Computed values

We ran HISS on H_i point defect near the interface of a-Al2O3 on a-InGa3Zn2O8 (on the a-Al2O3 side, 5.7 Å from interface 2, bonds: 1 O at charge +1, 2 Al at charge -1) (remark: one site in one model; one charge is only metastable; the same calculation in HSE06 missed its lab check) and found that its +1/0 trap level above the valence band edge of amorphous InGa3Zn2O8 is 6.30 eV.